DFT results

An In atom (bonded to 5 O; 3.52 Å from the defect) at an O vacancy holding one H (charge -1; as H on metal; the missing O was bonded to 2 In and 2 Zn; nearest metals Zn at 1.9 Å, In at 2.0 Å, In at 2.5 Å, Zn at 2.8 Å and In at 3.5 Å) in amorphous InGaZnO<sub>4</sub> generated with a cooling rate of 270 K/ps was studied in r²SCAN (remark: such values missed their lab check, which had only other elements; a learned potential made the glass; metals trap two of the electrons, and in HSE06 such forms are almost never as stable as charge +1; includes a lasting rearrangement of the glass), where its ¹¹⁵In quadrupolar coupling constant C_Q equals 195 MHz and its quadrupolar asymmetry parameter η<sub>Q</sub> equals 0.74.
An In atom (bonded to 5 O; 2.85 Å from the defect) at interstitial H (charge +1; as a hydroxyl; nearest metals In at 2.6 Å, In at 2.6 Å, In at 2.7 Å, In at 2.8 Å and In at 2.8 Å) in a-In-Zn-O (cation ratio In:Zn = 1:1) was studied in HSE06 on r2SCAN geometries (remark: such values missed their lab check, which had only other elements; a learned potential made the glass; includes a lasting rearrangement of the glass), where its ¹¹⁵In quadrupolar coupling constant C_Q equals -299 MHz.
An In atom (bonded to 6 O at 2.16 to 2.25 Å) in amorphous In-Ga-Zn oxide (In:Ga:Zn = 4:2:3) (defect-free, quenched sample 6) was studied in r²SCAN (remark: such values missed their lab check, which had only other elements; a learned potential made the glass), where its ¹¹⁵In quadrupolar coupling constant C_Q equals -141 MHz and its quadrupolar asymmetry parameter η<sub>Q</sub> equals 0.39.
Within LAK on r2SCAN geometries, an In atom (bonded to 5 O at 2.05 to 2.20 Å) in amorphous indium gallium zinc oxide with an atomic ratio of In:Ga:Zn = 10:1:1 (sample 1, generated by quenching, no defect introduced) (remark: such values missed their lab check, which had only other elements; a learned potential made the glass) is found to have a ¹¹⁵In quadrupolar coupling constant C_Q of -164 MHz.
An In atom (bonded to 6 O at 2.05 to 2.55 Å) in amorphous indium gallium zinc oxide with an atomic ratio of In:Ga:Zn = 2:1:1 (sample 4, generated by quenching, no defect introduced) was studied in r2SCAN with semicore states (remark: such values missed their lab check, which had only other elements; a learned potential made the glass; the sign means little, as η is near 1), where its ¹¹⁵In quadrupolar coupling constant C_Q equals 243 MHz.
An In atom (bonded to 5 O; 3.86 Å from the defect) at an O vacancy (charge +2; the missing O was bonded to 4 In; nearest metals In at 2.4 Å, In at 2.5 Å, In at 2.6 Å, In at 3.1 Å and In at 3.2 Å) in amorphous In-Ga oxide (In:Ga = 3:1) was studied in LAK on r2SCAN geometries (remark: such values missed their lab check, which had only other elements; a learned potential made the glass; includes a lasting rearrangement of the glass), where its ¹¹⁵In quadrupolar coupling constant C_Q equals 255 MHz.
Within LAK on r2SCAN geometries, an In atom (bonded to 6 O; 2.61 Å from the defect) at interstitial H (charge +1; as a hydroxyl; nearest metals Ga at 2.3 Å, Ga at 2.5 Å, Ga at 2.5 Å, In at 2.6 Å and Zn at 3.0 Å) in amorphous indium gallium zinc oxide with an atomic ratio of In:Ga:Zn = 2:2:1 (remark: such values missed their lab check, which had only other elements; a learned potential made the glass) is found to have a ¹¹⁵In quadrupolar coupling constant C_Q of 137 MHz.
Within r²SCAN, an In atom (bonded to 6 O; 3.95 Å from the defect) at an O vacancy holding one H (charge -1; as H on metal; the missing O was bonded to 2 In, 1 Ga and 1 Zn; nearest metals In at 1.8 Å, In at 1.9 Å, In at 2.7 Å, In at 3.3 Å and Ga at 3.6 Å) in amorphous indium gallium zinc oxide with an atomic ratio of In:Ga:Zn = 5:1:3 (remark: such values missed their lab check, which had only other elements; a learned potential made the glass; it may ionize in a larger cell; metals trap two of the electrons, and in HSE06 such forms are almost never as stable as charge +1) is found to have a ¹¹⁵In quadrupolar coupling constant C_Q of -232 MHz and a quadrupolar asymmetry parameter η<sub>Q</sub> of 0.38.